crystal & space group & case & functional & remark & result \\
\hline
KRbMg2P2 & P4mm, no. 99 & - & N12-SX & - & calculated lowest direct band-gap energy E_dir 2.466 eV \\
Cd2HgZnS4 & P-4m2 & - & DFT (LDA) & - & volume per atom 22.7 Å³ per atom \\
BaRaPd2O6 & P3m1, no. 156 & - & DFT (r2SCAN) & - & enthalpy of formation -1.63 eV per atom \\
Cs3TlF4 & R3m & +2% biaxial strain in the (0001) plane & DFT (r2SCAN) & - & E_strained − E_unstrained 2.020 meV per atom; average in-plane stress (tensile positive) 0.603 GPa \\
Ti2NbAl5 & Pmmm, no. 47 & - & vdW-DF-cx & - & enthalpy of formation -0.40 eV per atom \\
Mg2Cd2HgTe5 & R3m & - & PET-OMat-S (machine-learned potential) & - & G_VRH 12.44 GPa; Young's modulus (Voigt–Reuss–Hill average) 33.33 GPa; elastic constant C11 55.95 GPa; elastic constant C12 27.23 GPa; elastic constant C13 22.52 GPa; elastic constant C33 56.10 GPa \\
Y4ZrNbZn6 & C2/m, no. 12 & - & hybrid DFT (HSE06) & - & N(E) within ~0.4 eV of EF 0.584 states/eV per atom \\
LaGa3 & Pmmn, no. 59 & - & SOGGA & - & N(E) within ~0.2 eV of EF 0.271 states/eV per atom \\
NbAu4 & I4/m, no. 87 & -1.6% [001] uniaxial strain & hybrid DFT (HSE06) & - & N(E) within ~0.2 eV of EF 0.648 states/eV per atom; E_strained − E_unstrained 1.677 meV per atom; applied uniaxial stress (σ > 0 for tension) -1.716 GPa \\
BaCaF2Br2 & P4mm, no. 99 & in the BaSrF2Br2 lattice & DD-r2SCANH & - & calculated lowest direct band-gap energy E_dir 7.244 eV \\
RbSrIrH6 & F-43m, no. 216 & in the CsSrIrH6 lattice & TPSS & - & calculated band gap Eg 3.34 eV \\
GaAlAsBi & P3m1, no. 156 & - & DFT (PBEsol) & - & elastic constant C44 22.17 GPa; ν_VRH 0.284; longitudinal wave velocity of the polycrystalline aggregate 3.916 km/s; polycrystalline shear wave velocity 2.152 km/s; θD from elastic constants 238.1 K \\
CaZrIr2Al & I-4m2, no. 119 & - & HSE12s & - & lowest ω_opt(Γ) (< 0 if imaginary) 106.9 cm^-1 \\
In2Al5P7 & I-4m2, no. 119 & - & DFT (PBEsol) & - & volume per atom 21.7 Å³ per atom \\
Ag2Li2SrP2 & R-3m, no. 166 & - & hybrid DFT (HSE06) & - & calculated band gap Eg 0.95 eV \\
ordered Mo0.75W0.25O3 & P1, no. 1 & ε_biax = -1.5% in the (001) plane & DFT (r2SCAN) & - & low-frequency dielectric constant 28.6 \\
Zr2Nb2CoIrSi4 & C222, no. 21 & - & DFT (r2SCAN) & - & volume per atom 16.3 Å³ per atom \\
La3AuGa2 & P4/mmm, no. 123 & - & hybrid DFT (HSE06) & - & N(E) within ~0.4 eV of EF 0.645 states/eV per atom \\
ordered Ba0.5Sr0.5Bi5 & C2/m, no. 12 & +6.75% [010]/[100] shear strain & DFT (r2SCAN) & doubtful: it relaxed to a cell whose proportions differ from the given one's by over 8%; without LO-TO splitting & highest phonon wavenumber at q = 0 (without LO–TO splitting) 130 cm^-1 \\
Zr2TaNbGe2 & Immm, no. 71 & ε_biax = +3% in the (001) plane & DFT (r2SCAN) & - & lowest ω_opt(Γ) (< 0 if imaginary) 108.2 cm^-1 \\
LaRuIrGa2 & I-4m2, no. 119 & - & PET-OMat-S (machine-learned potential) & - & volume per atom 19.2 Å³ per atom \\
ScHfZnCd & P4mm, no. 99 & - & DFT (LDA) & doubtful: it includes the strain energy of another functional's geometry & enthalpy of formation -0.20 eV per atom \\
In2AlGaSe4 & C2, no. 5 & - & hybrid DFT (HSE06) & - & calculated lowest direct band-gap energy E_dir 1.684 eV; hole effective mass (harmonic mean over directions) 0.541 m_e \\
TiRhCu2 & P4/nmm, no. 129 & - & MACE-MPA-0 (machine-learned potential) & - & enthalpy of formation -0.33 eV per atom \\